First-principles data

Formula; Space group; System; Method; Seebeck coefficient at 300 K and an electron concentration of 10²⁰ cm⁻³ in the constant relaxation time approximation [μV K⁻¹]; Seebeck coefficient at 300 K and a hole concentration of 10²⁰ cm⁻³ in the constant relaxation time approximation [μV K⁻¹]
TiRuRhIn; R-3m, #166; temperature: 300, doping: 20; a constant relaxation time in r2SCAN with spin-orbit coupling; -7; -4
zinc-blende mercury selenide; -; temperature: 300, doping: 20; a constant relaxation time in r2SCAN with spin-orbit coupling; -24; 117